DFT results

Within PET-OMat-S (machine-learned potential), K3Cd2Cl7 (space group I4/mmm) is found to have a bulk modulus of 23 GPa.

Al3Ba2NiO8 (space group P21) was studied in r2SCAN, where its net moment equals 0.2 μB/atom.

Within MS2, tetragonal rutile O2V (rutile-type starting structure) is found to have a net moment of 0.3 μB/atom.

AuCdLiSn (space group F-43m) (keeping the LiInAuSn lattice) was studied in r²SCAN+D3(BJ) (remark: doubtful), where its mean Fermi velocity equals 10.53 10⁵ m/s.

HgN2Si (space group P3m1) ((11-20) biaxial strain, ε = +2.4%) was studied in MACE-MPA-0 (machine-learned potential), where its volume equals 13 Å³/atom.

AlGa4InP6 (space group Cm) was studied in HSE06@PBE, where its calculated band gap equals 2.1 eV.

Within PBEsol, Ag7LiO4 (space group C2/m) is found to have a lowest optical phonon at the zone centre (negative if imaginary) of -47.32 cm⁻¹.

Within r²SCAN+SOC, F6InY (space group P4/mmm) ((110) biaxial strain, ε = -1.5%) is found to have a volume of 19 Å³/atom.

Co3InN (space group Pm-3m) (on the lattice of Co3CdN) was studied in PBEsol, where its mean distance to the nearest neighbour equals 2.051 Å and its mean distance from the In site to its 12 nearest neighbours equals 2.678 Å.

Within PBE, Co3Fe2Ni3 (space group P-4m2) is found to have a density of states within about 0.2 eV of the Fermi level of 0.773 states/eV per atom, a spin polarisation near the Fermi level of -60.86 % and a largest spin moment on one atom of 2.818 μB.

GePb7 (space group P-43m) was studied in r2SCAN, where its volume equals 39 Å³/atom.

Within MACE-MPA-0+D3(BJ) (machine-learned potential), In2NP (space group R3m) is found to have an energy of formation of 0.0 eV/atom.

Within PBE, a two-dimensional (2D) nanosheet of InS (remark: without LO-TO splitting) is found to have a top optical phonon of 279 cm-1.

Within PET-OMat-S (machine-learned potential), Al2La3MnO9 (space group P4/mmm) is found to have a bulk modulus of 171 GPa.

Within PBEsol, CaAgGe (space group P-62m) (+1% biaxial strain in the (0001) plane) is found to have a volume of 21 Å³/atom.

Within PBEsol, AlBiFe2O6 (space group C2/m) (remark: not the ground state) is found to have a net moment of 0.4 μB/atom.

Ca4InBi (space group P4mm) was studied in PET-MAD-S 1.6 (machine-learned potential), where its energy of formation equals -0.7 eV/atom.

GeScSbTe4 (space group R3m) was studied in PET-MAD-S 1.6 (machine-learned potential) (remark: doubtful: it includes the strain energy of another functional's geometry), where its energy of formation equals -0.6 eV/atom.

NbSn3S8 (space group R-3m) was studied in MACE-MPA-0 (machine-learned potential), where its bulk modulus equals 40 GPa.

ScBN2 (space group P3m1) (on the lattice of AlBN2) was studied in GW (G0W0@PBEsol), where its calculated smallest direct gap equals 3.204 eV.

Within LDA, α-MoO3 (uniaxially strained by -1% along [100]) is found to have an energy relative to the unstrained cell of 0.177 meV/atom and a uniaxial stress, positive in tension of -0.472 GPa.

Within PBEsol, a two-dimensional (2D) nanosheet of GaTe (biaxially strained in plane by +3%) is found to have an energy relative to the unstrained cell of 13.37 meV/atom and a mean in-plane stress, positive in tension of 1.978 N/m.

PtTe2 (space group P-3m1) was studied in PBE (remark: doubtful), where its mean Fermi velocity equals 5.385 10⁵ m/s.

Within SevenNet-l3i5 (machine-learned potential), GaIn2O6Sc (space group R3) ((0001) biaxial strain, ε = -1.2%) is found to have a lowest optical phonon at the zone centre (negative if imaginary) of 130.9 cm⁻¹.